SrPd2InSn in P4/nmm, (100) surface, 9.3 Å film
functional: SevenNet-l3i5 (machine-learned potential)
surface formation energy: 0.57 J m⁻²

NiTe in I4/m, (100) surface, 4.5 Å film
functional: PBEsol
surface formation energy: 0.55 J m⁻²